Ge₄SeS₃ in P1̄, interstitial nickel (Niᵢ), chemically ordered alloy by r²SCAN+rVV10 → nickel Bader net charge at a total defect charge of +1 0.28 e, nickel Bader net charge at a total defect charge of 0 0.15 e, nickel Bader net charge at a total defect charge of -2 0.05 e